Simulation summary

DFT (PBE) run on Pb3Cd3SeS2Te3 (Cm) finished: mean bond length at the Se site for 6-fold coordination = 3.009 Å, mean bond length at the S site for 6-fold coordination = 2.935 Å